With r2SCAN, we obtain for V2FeB2 (space group P4/mbm) a D_calc of 6.35 g/cm³, a decomposition energy ΔE_d (compound minus competing phases) of 51 meV/atom, an E_coh of 5.96 eV/atom and a DOS at the Fermi level of 0.40 per eV per atom. With r2SCAN, we obtain for LiCaCuSiS₄ (space group #82) a D_calc of 2.87 g/cm³ and a decomposition energy ΔE_d (compound minus competing phases) of 30 meV/atom. With r2SCAN, we obtain for KNa₂PO₄ (space group #114) a D_calc of 2.70 g/cm³, a decomposition energy ΔE_d (compound minus competing phases) of 38 meV/atom and an E_coh of 4.56 eV/atom. With r²SCAN+rVV10, we obtain for BiIn₂Te₄ (space group #87) a D_calc of 6.30 g/cm³, a decomposition energy ΔE_d (compound minus competing phases) of 78 meV/atom and an E_coh of 2.85 eV/atom. Calculations on TlOs3O9 (space group P6/mmm) with r²SCAN+rVV10 yield a D_calc of 9.00 g/cm³, a decomposition energy ΔE_d (compound minus competing phases) of 8 meV/atom, an E_coh of 5.26 eV/atom and a DOS at the Fermi level of 0.36 per eV per atom. Calculations on KGa(CN₂)₂ (space group #140) with r2SCAN yield a D_calc of 2.56 g/cm³, a decomposition energy ΔE_d (compound minus competing phases) of 52 meV/atom and an E_coh of 5.05 eV/atom. With r2SCAN, we obtain for TlCuHfSe3 (space group Cmcm) a D_calc of 7.91 g/cm³, a decomposition energy ΔE_d (compound minus competing phases) of -12 meV/atom and an E_coh of 4.32 eV/atom. Calculations on CuNi₄O₅ (space group #12) with r²SCAN+U+rVV10 yield a D_calc of 6.89 g/cm³ and a decomposition energy ΔE_d (compound minus competing phases) of 36 meV/atom. With r²SCAN+rVV10, we obtain for In₅As₃Se₃ (space group #25) a D_calc of 5.39 g/cm³, a decomposition energy ΔE_d (compound minus competing phases) of 15 meV/atom and an E_coh of 3.26 eV/atom. With r2SCAN, we obtain for LaGaN₂ (space group #59) a D_calc of 7.14 g/cm³ and an E_coh of 5.07 eV/atom. Calculations on 2H-zinc sulfide with r²SCAN+rVV10 yield a D_calc of 4.18 g/cm³, a decomposition energy ΔE_d (compound minus competing phases) of -568 meV/atom and an E_coh of 3.35 eV/atom. Experiment gives ZnS (P63mc) a density of 4.09 g/cm³ (wurtzite 2H, X-ray density). Experiment gives ZnS (phase not stated) a cohesive energy of 145.8 kcal/mol (atomization energy per formula unit). With r2SCAN, we obtain for Li₂PbMg₃O₆ (space group #12) a D_calc of 5.46 g/cm³, a decomposition energy ΔE_d (compound minus competing phases) of 8 meV/atom and an E_coh of 4.61 eV/atom. Calculations on Bi₂Mg₄O₉ (space group #165) with r2SCAN yield a D_calc of 6.35 g/cm³, a decomposition energy ΔE_d (compound minus competing phases) of -8 meV/atom and an E_coh of 4.50 eV/atom. With r2SCAN, we obtain for Li₄RhAu₆Ge₆ (space group #229) a D_calc of 10.20 g/cm³, an E_coh of 3.55 eV/atom and a DOS at the Fermi level of 0.282 per eV per atom. With r2SCAN, we obtain for Zr3S4 (space group Pm-3m) a D_calc of 4.82 g/cm³, a decomposition energy ΔE_d (compound minus competing phases) of 144 meV/atom, an E_coh of 5.85 eV/atom and a DOS at the Fermi level of 0.53 per eV per atom. Calculations on Ba₃Ta₂Nb₄Si₄O₂₆ (space group #8) with r2SCAN yield a D_calc of 5.05 g/cm³, a decomposition energy ΔE_d (compound minus competing phases) of -2 meV/atom and an E_coh of 6.75 eV/atom. Calculations on CoPd₃ (space group #194) with r2SCAN yield a D_calc of 11.02 g/cm³, a decomposition energy ΔE_d (compound minus competing phases) of 47 meV/atom, an E_coh of 4.23 eV/atom and a DOS at the Fermi level of 1.05 per eV per atom. Calculations on Co₄RuBe₂₀Al₄Si (space group #160) with r2SCAN yield a D_calc of 4.13 g/cm³, a decomposition energy ΔE_d (compound minus competing phases) of 1 meV/atom and an E_coh of 4.34 eV/atom. With r²SCAN+U, we obtain for Ta₂V₄O₉ (space group #158) a D_calc of 7.06 g/cm³. With r2SCAN, we obtain for PtAuGa₄ (space group #123) a D_calc of 10.23 g/cm³, a decomposition energy ΔE_d (compound minus competing phases) of -5 meV/atom, an E_coh of 3.83 eV/atom and a DOS at the Fermi level of 0.35 per eV per atom. Calculations on BSb₃N (space group #150) with r2SCAN yield a D_calc of 5.44 g/cm³, a decomposition energy ΔE_d (compound minus competing phases) of 80 meV/atom, an E_coh of 4.20 eV/atom and a DOS at the Fermi level of 0.44 per eV per atom. With r²SCAN+U, we obtain for CuZnTa₂O₇ (space group #29) a D_calc of 8.07 g/cm³ and a decomposition energy ΔE_d (compound minus competing phases) of 35 meV/atom. Calculations on TiIr₂Zn (space group #225) with r2SCAN yield a D_calc of 14.70 g/cm³, a decomposition energy ΔE_d (compound minus competing phases) of -114 meV/atom, an E_coh of 5.90 eV/atom and a DOS at the Fermi level of 0.08 per eV per atom. With r²SCAN+rVV10, we obtain for Pb₂SnGeTe₄ (space group #8) a D_calc of 7.25 g/cm³, a decomposition energy ΔE_d (compound minus competing phases) of 25 meV/atom and an E_coh of 3.28 eV/atom. Calculations on Al₂WO₆ (space group #136) with r2SCAN yield a D_calc of 6.40 g/cm³, a decomposition energy ΔE_d (compound minus competing phases) of 13 meV/atom and an E_coh of 6.43 eV/atom. With r²SCAN+U, we obtain for MgTiV2O8 (space group P-1) a D_calc of 3.58 g/cm³ and a decomposition energy ΔE_d (compound minus competing phases) of 45 meV/atom. With r2SCAN, we obtain for InAlF4 (space group Pmc21) a D_calc of 4.28 g/cm³, a decomposition energy ΔE_d (compound minus competing phases) of 27 meV/atom and an E_coh of 4.75 eV/atom. With r2SCAN, we obtain for FeAlN₂ (space group #115) a D_calc of 4.28 g/cm³, a decomposition energy ΔE_d (compound minus competing phases) of 40 meV/atom and an E_coh of 5.31 eV/atom. With r²SCAN+rVV10, we obtain for RhIrIn2 (space group Fm-3m) a D_calc of 13.27 g/cm³, a decomposition energy ΔE_d (compound minus competing phases) of 39 meV/atom, an E_coh of 5.02 eV/atom and a DOS at the Fermi level of 0.56 per eV per atom. Calculations on HfTi₂Nb₃ (space group #65) with PBEsol yield a D_calc of 8.62 g/cm³, a decomposition energy ΔE_d (compound minus competing phases) of 54 meV/atom and a DOS at the Fermi level of 1.55 per eV per atom. Calculations on Ba₄AlVO₈ (space group #7) with r2SCAN yield a D_calc of 5.29 g/cm³, a decomposition energy ΔE_d (compound minus competing phases) of -11 meV/atom and an E_coh of 5.91 eV/atom. Calculations on potassium iodide (KI) (space group #63) with r2SCAN yield a D_calc of 3.28 g/cm³, a decomposition energy ΔE_d (compound minus competing phases) of 46 meV/atom and an E_coh of 2.72 eV/atom. Experiment gives KI (Fm-3m) a cohesive energy of 125.1 kcal/mol. Experiment gives KI (cubic, Fm-3m) a density of 3.13 g/cm³ (specific gravity).